{"formula": "Nb₄InB₂P", "sg": "P6̄m2", "xc": "PET-OMAD-S (machine-learned potential)", "remark": "without LO-TO splitting", "highest phonon wavenumber at q = 0 (without LO–TO splitting) [cm^-1]": 636}